Simulation summary

| formula | case | method | remark | adsorption energy, defined as E(adsorbate/surface) − E(surface) − E(free adsorbate) [eV] |
|---|---|---|---|---|
| SiH3(NMe2) adsorbed on Si(100)-(2×1), with one Cl on each dimer atom | coverage 0.85 per nm², intact | RPA@PBEsol//r2SCAN+rVV10 | not checked against measurements | -0.23 |